DFT results

CoGa2Ni [P4/mmm, #123]
functional: r2SCAN meta-GGA
density ρ: 9.02 g cm⁻³
E_hull (compound itself excluded from the hull): 35 meV atom⁻¹
cohesive energy: 4.04 eV per atom
density of states at the Fermi level: 0.35 per eV per atom

MnN2Os [Pc, #7]
functional: r2SCAN meta-GGA
density ρ: 10.28 g cm⁻³
E_hull (compound itself excluded from the hull): 319 meV atom⁻¹
cohesive energy: 5.21 eV per atom
density of states at the Fermi level: 0.24 per eV per atom